First-principles data

| Compound | System | Functional | Remark | Ir 4f7/2 core-level binding energy relative to E_F (calibrated against one experimental peak) [eV] | Ir 4f7/2 relative binding energy (substrate line set to zero) [eV] |
|---|---|---|---|---|---|
| O-covered Ir(111) (0.25 ML, fcc sites, 2×2) | surface Ir atom (bonded to 9 Ir, and to N of the adsorbate; 1.1 Å below the adsorbate-free surface's top heavy atom) beside reacted SiH(NMe2)3 (rearranged), surface coverage 0.98 nm⁻² | PBEsol ΔSCF on r²SCAN+rVV10 geometries | its lab check passed, but had no case like this; other products may be lower | 60.65 | -0.16 |